Crystal, Symmetry, Case, Functional, Remark, Result
Sr2PtSO6, "C2/m, #12", -, GGA-PBE, -, mean atomic volume 14.7 Å³/atom
Mg2AsO5, "Pnnm, #58", uniaxial strain ε = -3% along [010], GGA-PBEsol, doubtful, density of states N(E) averaged over approximately EF ± 0.4 eV 0.481 states/eV per atom
Bi2FeAlO6, "R3, #146", -, MACE-MPA-0+D3(BJ) (machine-learned potential), -, elastic stiffness c44 50.28 GPa; νH 0.285; polycrystalline longitudinal sound velocity 4.718 km/s; transverse acoustic velocity vT in polycrystalline form 2.585 km/s; elastic Debye temperature θD 375.0 K
Ni3Pt, "Pm-3m, #221", cell parameters taken from Ni3Fe, revTPSS, -, density of states N(E) averaged over approximately EF ± 0.2 eV 1.416 states/eV per atom; degree of spin polarisation around EF -56.56 %; maximum local spin moment 0.609 Bohr magnetons
La2CH2, "I-4m2, #119", -, GGA-PBEsol, -, mean atomic volume 25.1 Å³/atom
damiaoite (PtIn2), -, -, revPBE+SOC, -, theoretical bandgap 0.00 eV
delta-MoN, "P63mc, #186", under biaxial strain of +0.5% in the (0001) plane, MACE-MPA-0 (machine-learned potential), -, elastic strain energy 0.770 meV per atom; average in-plane stress (σxx + σyy)/2 (tensile > 0) 2.420 GPa
GeSiO4, Cmmm, -, GGA-PBEsol, -, directional harmonic mean hole mass ⟨1/mh*⟩⁻¹ 1.293 m_e